Computed values

DFT-r2SCAN predicts that the (11-20) surface of CuFeSb (R3m) (6.1 Å film) has a ⟨dNN⟩ of 2.470 Å, an extent of the slab's atomic coordinates along the surface normal of 5.469 Å and a minimum nearest-neighbour distance of 2.317 Å.

DFT-PBEsol gives lead substituting for gallium (Pb_Ga) in intermetallic Sr6RhGa2 (P31m) (1 in 6) a DOS within ~0.4 eV of EF of 0.741 states/eV per atom.

DFT-r2SCAN gives intermetallic TiAl6(100) surface (C2/m) (4.7 Å film) a γ_surf of 0.99 J/m2.

DFT-HSE06 predicts that germanium substituting for indium (Ge_In) (6-fold site) in inverse spinel MgIn2O4 (Imma) (1 in 8) (remark: doubtful: it includes the strain energy of another functional's geometry) has a ΔE_sub of 0.76 eV.

PET-MAD-S 1.6 (machine-learned potential) predicts that the (100) surface plane of RbLi2F3 (rubidium lithium fluoride) (I4/mmm) (7.7 Å film) has a γ_surf of 0.51 J/m2.

DFT-HSE06 gives Na2TaBiO6 (sodium tantalum bismuth oxide) (R3) a formation energy from the elements of -1.87 eV/atom.

DFT-PBEsol predicts that titanium substituting for manganese (Ti_Mn) in BaSrMn2O5 (barium strontium manganese oxide) (P4/mmm) (1 in 8) (remark: not the ground state) has a DOS within ~0.4 eV of EF of 0.240 states/eV per atom, a spin polarization near the Fermi level of 26.26 %, a total spin magnetic moment of the cell of 27.96 μ_B and a largest local spin magnetic moment μ_spin of 3.357 μ_B.

PET-OMat-S (machine-learned potential) gives the (100) surface plane of Zn3Sb2 (zinc antimonide) (P-1) (4.2 Å film) a γ_surf of 0.24 J/m2.